Compound; Symmetry; Theory; Remark; Result
CaYIr2Al; C2; PBEsol+U; -; computed band-gap energy 0.00 eV
Cu2Ni2AgAuIn4; Cm; DFT (r2SCAN); -; incompressibility 107 GPa
InSb (indium(III) antimonide); P4/nmm; LDA (VWN); doubtful; Fermi velocity averaged over the Fermi surface 5.376 10⁵ m/s
TlMgInCl6; P312; TASK; doubtful; average electron effective mass 1.84 m0